DFT results

crystal	symmetry	case	theory	remark	result	observed
B1 YN	-	-	AM05+U	doubtful: the gap is so narrow that the bands may be crossed or inverted	computed band gap 0.08 eV	band gap = 1.5 eV
WTi₃Si₄	Pmm2	v_W× defect, 32-atom host supercell	PBE	-	density of states within about 0.4 eV of the Fermi level 0.657 states/eV per atom	-
BiSb₃Se₃Te₃	Cm	-	PBE+D3(BJ)	-	lattice constant a 7.238 Å; lattice constant b 4.174 Å; lattice constant c 19.55 Å; density 6.766 g/cm³; mean distance to the nearest neighbour 2.943 Å; mean distance from Se to its 3 nearest neighbours 2.894 Å	-
TaSnS₂Se₂	Pm	sheet, 2L	r2SCAN+D3(BJ)	-	mean distance to the nearest neighbour 2.523 Å; height between the outermost atoms 8.964 Å; mean spacing of the layers 5.991 Å	-
Sc₂O₃	R3̄c	Pb_Sc defect, 6.25% Pb doping	PBE	-	net spin moment of the cell 1 μB; largest spin moment on one atom 0.140 μB	-
beta-Zn2V2O7	C2/m	-	PBEsol	-	lattice constant a 6.427 Å; lattice constant b 8.508 Å; lattice constant c 4.989 Å; density 4.325 g/cm³; mean distance to the nearest neighbour 1.770 Å; β of the conventional cell 104.1 °	-
cinnabar-type HgSe	P3121	neutral Hg vacancy, 24-atom cell, Se-rich	PBEsol	-	formation energy 1.58 eV	-
TiAlGa2O6	R3	-	MACE-MPA-0 (machine-learned potential)	-	bulk modulus 185 GPa	-
LuTe₂	P4/nmm	Luᵢ× defect, tellurium-rich, 24 atoms/cell	PET-OMat-S (machine-learned potential)	-	formation energy 4.91 eV	-
Pb₃C₂Ge(112̄0) surface	P3m1	film 3.9 angstroms in thickness	r2SCAN	-	surface energy 0.32 J/m2	-
CsRbNi2Cl6	P-6m2	-	MACE-MPA-0+D3(BJ) (machine-learned potential)	-	transverse speed of sound in a polycrystal 1.778 km/s; elastic Debye temperature 199.3 K	-
ordered Sc₀.₅In₀.₅N(110) surface	P4/mmm	film 9.1 angstroms in thickness	PBE	-	ionization potential 3.78 eV	-
TiO₂(B)	C2/m	(001) face, film 6.3 angstroms in thickness	SevenNet-l3i5 (machine-learned potential)	-	surface energy 0.41 J/m2	TiO2 (rutile, P42/mnm): mean surface energy = 2.2 J/m² (calorimetry)
FeB₄	-	(010) film, around 8 Å in thickness	PBE	doubtful	density of states within about 0.2 eV of the Fermi level 0.365 states/eV per atom	-
WMoTe4	C2/m	-	LDA	doubtful	electron effective mass 0.48 m_e	-
AgO₄I(100) surface	I4̄2m	film 5.2 angstroms in thickness	HSE06	-	electron affinity 5.56 eV	-